We ran MACE-MPA-0 (machine-learned potential) on ZrTaGe₂ (space group No. 123) and found that its Hill-averaged shear modulus G_H is 61.93 GPa, its Hill-averaged Young's modulus is 161.1 GPa, its c11 is 220.2 GPa, its c12 is 153.6 GPa, its c13 is 33.54 GPa and its c33 is 328.8 GPa.